DFT (r2SCAN) gives Nb3MoSi2 (Fmm2) a density of 7.551 g/cm3, a mean NN distance of 2.591 Å, a unit-cell parameter a of 5.084 Å, a b-axis lattice constant of 8.592 Å, a length of lattice vector c of 8.677 Å and a mean bond length between the Nb site and its 15 nearest neighbours of 3.003 Å.

MACE-MPA-0 (machine-learned potential) gives Pt7Ge3Si (P-6m2) a mean atomic volume of 16 Å3/atom.

DFT-LDA predicts that SrPt2As (I-42d) has a calculated VBM–CBM gap of 0.0 eV.

PET-MAD-S 1.6 (machine-learned potential) gives Tl2MgBr2Cl2 (I4/mmm) a mean atomic volume of 29 Å3/atom.

HISS+SOC predicts that C10H8I2N2Ni (C2/c) (on the lattice of C10H8I2N2Pt) has a calculated minimum vertical band gap of 2.487 eV and a reciprocal of the direction-averaged inverse hole effective mass of 2.504 mₑ.

DFT-LDA predicts that PdNiF6 (R-3) (spins up-up-down-down) has a largest atomic spin magnetic moment of 1.460 μ_B and an energy measured from the state obtained with initially parallel spins of 14.54 meV per Ni atom.

DFT (PBEsol) gives TaTiAl10 (R-3) (-1% equibiaxial strain in (11-20)) a calculated VBM–CBM gap of 0.0 eV.

DFT (PBEsol) gives ScInAl2N4 (Cmmm) a conduction-band effective mass of 0.33 mₑ.

As measured, unstrained SrTiO3 (cubic perovskite, Pm-3m) has a smallest direct gap of 3.75 eV (Γ-Γ). evGW@r2SCAN gives cubic SrTiO3 (Pm-3m) (+2.4% biaxial strain in the (111) plane) a calculated minimum vertical band gap of 4.309 eV.

PET-OMat-S (machine-learned potential) gives Pt2Ni2AgRu3 (P1) an E_f of 0.2 eV per atom.

DFT (r2SCAN) gives TaMoN2 (Pmma) a mean atomic volume of 10 Å3/atom.

MS0 predicts that Sc4ZrN5 (I4/m) has a density of states N(E) averaged over approximately EF ± 0.2 eV of 0.141 states/eV per atom.